According to the study of a defect (r2SCAN, against HSE06's band edges), F on O's site in Al2Si2O7 (P-1) has a ΔE_f of the defect at midgap under optimal growth conditions for its formation of 0.63 eV. At the the study of a defect (r2SCAN+rVV10, against HSE06's band edges) level, the H_i defect in cadmium beryllium telluride (CdBe4Te5) (I-4) shows a ΔE_f of the defect at midgap under optimal growth conditions for its formation of 1.72 eV. According to the study of a defect (r2SCAN+rVV10, against HSE06's band edges, with one trapped carrier's self-interaction removed), the Tl_Cd defect in bismuth cadmium iodide (Bi2Cd3I12) (P-31m) has a ΔE_f of the defect at midgap under optimal growth conditions for its formation of 0.88 eV. At the the study of a defect (r2SCAN, against HSE06's band edges) level, the P_S defect in barium zinc sulfide (BaZnS2) (Pnma) shows a ΔE_f of the defect at midgap under optimal growth conditions for its formation of 1.02 eV.